Q: What does PET-OMat-S (machine-learned potential) give for V2ZrHfSi4 in Pmm2?
A: The volume is 15.7 Å³ per atom.